Task: estimate the r2SCAN+rVV10 with HSE06 band edges result for Al(Te) in TeSe2 (space group R-3m) (remark: further charges may be stable).
Answer: transition level above valence band (0/-1) 0.00 eV and transition level below conduction band (0/-1) 0.41 eV

Task: estimate the DD-RSH-CAM result for As(Zn) in leiteite (ZnAs2O4).
Answer: transition level above valence band (+1/0) 3.82 eV, transition level below conduction band (+1/0) 2.20 eV, transition level above valence band (0/-1) 4.47 eV and transition level below conduction band (0/-1) 1.54 eV

Q: What does r2SCAN with HSE06 band edges give for N(O) in beta-Li3PO4 (4b site (0.21, 0.69, 0.4))?
A: The transition level above valence band (+1/0) is 1.51 eV, the transition level below conduction band (+1/0) is 6.50 eV, the transition level above valence band (0/-1) is 3.51 eV and the transition level below conduction band (0/-1) is 4.50 eV.

Task: estimate the r²SCAN result for Re on W's site next to a vacancy of Se in 2H-WSe2 (space group P63/mmc).
Answer: transition level above valence band (+1/0) 0.18 eV and transition level above valence band (0/-1) 0.84 eV

Task: estimate the HSE06 result for a nearest-neighbor C(Al)–C(Al) pair in alpha-Al2O3 (remark: C_Al–C_Al(-4) may not be converged; C_Al–C_Al(-6) may not be converged).
Answer: transition level above valence band (-4/-6) 6.93 eV and transition level below conduction band (-4/-6) 1.18 eV

Task: estimate the HSE06 result for V(Lu) in M'-LuTaO4 (remark: further charges may be stable).
Answer: transition level above valence band (-1/-3) 1.55 eV and transition level below conduction band (-1/-3) 4.20 eV

Task: estimate the r²SCAN result for a nearest-neighbor H(i)–H(i) pair in zincblende ZnSe.
Answer: transition level above valence band (+2/0) -0.19 eV

Q: What does r2SCAN with HSE06 band edges give for Cu(Li) in B1 LiH?
A: The transition level above valence band (+3/+2) is 0.04 eV, the transition level below conduction band (+3/+2) is 3.93 eV, the transition level above valence band (+2/+1) is 0.84 eV, the transition level below conduction band (+2/+1) is 3.13 eV, the transition level above valence band (+1/0) is 1.57 eV and the transition level below conduction band (+1/0) is 2.40 eV.

Task: estimate the HSE06 result for F(O) in K3OI (space group Pm-3m).
Answer: transition level above valence band (+1/0) 2.30 eV and transition level below conduction band (+1/0) 0.08 eV

Task: estimate the r2SCAN+rVV10 with HSE06 band edges result for H(i) in SrCuSb (space group P6_3/mmc).
Answer: transition level above valence band (0/-1) 0.01 eV and transition level below conduction band (0/-1) 0.40 eV

Task: estimate the r2SCAN with HSE06 band edges result for P(Si) in KBaYSi2O7 (space group P2_1/c) (Wyckoff 4e, x = 0.33, y = 0.73, z = 0.38).
Answer: transition level above valence band (+1/-1) 5.10 eV and transition level below conduction band (+1/-1) 1.39 eV

Q: What does DD-RSH-CAM give for Mg(Ga) in GaPoBr (space group P2_1/c) (remark: further charges may be stable)?
A: The transition level above valence band (0/-1) is 0.87 eV and the transition level below conduction band (0/-1) is 1.77 eV.

Task: estimate the HSE06 result for B(Si) in SrCaSi (space group Pnma) (remark: further charges may be stable).
Answer: transition level above valence band (+2/0) 0.28 eV, transition level below conduction band (+2/0) 0.57 eV, transition level above valence band (0/-1) 0.63 eV and transition level below conduction band (0/-1) 0.23 eV

Q: What does HSE06 give for Cl(O) in La3AlO6 (space group Cmc2_1) (Wyckoff position 4a (0, 0.45, 0.69)) (remark: further charges may be stable)?
A: The transition level above valence band (+1/-1) is 4.98 eV and the transition level below conduction band (+1/-1) is 0.82 eV.

Task: estimate the HSE06 result for V(Mg) in MgCd3Te4 (space group I-42m) (remark: further charges may be stable).
Answer: transition level above valence band (+2/0) 0.34 eV, transition level below conduction band (+2/0) 1.67 eV, transition level above valence band (0/-2) 0.78 eV and transition level below conduction band (0/-2) 1.24 eV

Q: What does HSE06 give for interstitial O in HfGe2O6 (space group C2/c) (remark: further charges may be stable)?
A: The transition level above valence band (+2/+1) is 1.56 eV, the transition level below conduction band (+2/+1) is 4.40 eV, the transition level above valence band (+1/0) is 1.62 eV, the transition level below conduction band (+1/0) is 4.34 eV, the transition level above valence band (0/-2) is 3.39 eV and the transition level below conduction band (0/-2) is 2.58 eV.

Task: estimate the HSE06 result for N(i) in wurtzite BN.
Answer: transition level above valence band (+1/0) 1.24 eV, transition level below conduction band (+1/0) 5.29 eV, transition level above valence band (0/-1) 2.84 eV and transition level below conduction band (0/-1) 3.70 eV

Task: estimate the DD-RSH-CAM result for H(i) in Sr2SnO4 (space group Cmce).
Answer: transition level above valence band (+1/-1) 4.81 eV and transition level below conduction band (+1/-1) 1.33 eV

Q: What does HSE06 give for Mo(Ta) in Ta2O5 (space group Cm) (Wyckoff position 2a (0.48, 0, 0.45))?
A: The transition level above valence band (+1/0) is 2.88 eV, the transition level below conduction band (+1/0) is 1.76 eV, the transition level above valence band (-2/-3) is 4.08 eV and the transition level below conduction band (-2/-3) is 0.56 eV.

Task: estimate the r2SCAN with HSE06 band edges result for Al(In) in bixbyite In2O3 (Wyckoff position 8a (0, 0, 0)).
Answer: transition level above valence band (+1/0) 0.55 eV and transition level below conduction band (+1/0) 2.05 eV

Task: estimate the DD-RSH-CAM result for W(Nb) in GaNbO4 (space group C2/m).
Answer: transition level above valence band (+1/0) 4.59 eV and transition level below conduction band (+1/0) 1.91 eV

Q: What does r2SCAN with HSE06 band edges give for Ca vacancy in CaAl4S7 (space group Pmn21) (remark: further charges may be stable)?
A: The transition level above valence band (+2/-1) is 1.15 eV, the transition level below conduction band (+2/-1) is 3.37 eV, the transition level above valence band (-1/-2) is 1.67 eV and the transition level below conduction band (-1/-2) is 2.85 eV.

Q: What does r2SCAN with HSE06 band edges give for O(i) in AgCoO2 (space group P6_3/mmc) (remark: further charges may be stable)?
A: The transition level above valence band (0/-2) is 2.46 eV and the transition level below conduction band (0/-2) is 0.29 eV.

Task: estimate the HSE06 result for As(Ge) in δ-GeS2 (space group I4_1/acd).
Answer: transition level above valence band (+1/0) 1.89 eV, transition level below conduction band (+1/0) 1.47 eV, transition level above valence band (0/-1) 2.15 eV and transition level below conduction band (0/-1) 1.21 eV

Q: What does r2SCAN+rVV10 with HSE06 band edges give for Cl(S) in BiPS4 (space group Ibca) (16f site at (0.1, 0.11, 0.5))?
A: The transition level above valence band (+1/-1) is 1.99 eV and the transition level below conduction band (+1/-1) is 0.29 eV.

Q: What does HSE06 give for N(Se) in CsYCdSe3 (space group Cmcm) (Wyckoff site 4c, atomic coordinates 0, 0.94, 0.25)?
A: The transition level above valence band (+3/+2) is 0.01 eV, the transition level below conduction band (+3/+2) is 3.13 eV, the transition level above valence band (0/-1) is 0.50 eV and the transition level below conduction band (0/-1) is 2.64 eV.

Q: What does r2SCAN with HSE06 band edges give for La on Sr's site in BaSr2O3 (space group P-3m1) (remark: further charges may be stable)?
A: The transition level above valence band (+1/0) is 4.14 eV and the transition level below conduction band (+1/0) is 0.01 eV.

Task: estimate the r2SCAN with HSE06 band edges result for N vacancy in LaMg2NbN4 (space group Pmn21) (site 4b at 0.22 0.66 0.61) (remark: further charges may be stable).
Answer: transition level above valence band (+3/+2) 0.12 eV, transition level below conduction band (+3/+2) 3.39 eV, transition level above valence band (+2/+1) 1.04 eV, transition level below conduction band (+2/+1) 2.46 eV, transition level above valence band (+1/0) 2.79 eV and transition level below conduction band (+1/0) 0.72 eV

Task: estimate the r²SCAN result for B on C's site next to Sn on C's site in C (space group Fd-3m).
Answer: transition level above valence band (+1/0) 0.79 eV and transition level above valence band (0/-1) 2.02 eV

Task: estimate the r2SCAN with HSE06 band edges result for F on O's site in Zn3O(SO4)2 (space group P21/m) (site 2e at 0.13 0.25 0.01).
Answer: transition level above valence band (+1/-1) 4.23 eV and transition level below conduction band (+1/-1) 1.39 eV

Task: estimate the HSE06 result for a nearest-neighbor La(Hf)–Ta(Hf) pair in HfZrO4 (space group Pc) (atomically ordered alloy) (remark: some electrons of La_Hf–Ta_Hf(-4) may be the host's own; some electrons of La_Hf–Ta_Hf(-5) may be the host's own; La_Hf–Ta_Hf(-5) may not be converged).
Answer: transition level above valence band (-4/-5) 5.32 eV and transition level below conduction band (-4/-5) 0.27 eV

Task: estimate the r2SCAN with HSE06 band edges result for H(i) in Na2Se3 (space group Pnma).
Answer: transition level above valence band (+1/-1) 0.55 eV and transition level below conduction band (+1/-1) 0.85 eV